Calculations on VAlB (Cmcm) with r2SCAN meta-GGA yield a V 3d orbital occupancy per atom of 4.0, an occupied V 3d band centre relative to EF of -2.14 eV, an Al 3p orbital occupancy per atom of 2.2, an occupied Al 3p band centre relative to EF of -4.13 eV, a B 2p orbital occupancy per atom of 2.6 and an occupied B 2p band centre relative to EF of -4.89 eV. With r2SCAN meta-GGA, we obtain for Mg5Ga4Sn (P4/mmm) a Sn 5p orbital occupancy per atom of 3.2 and an occupied Sn 5p band centre relative to EF of -3.38 eV.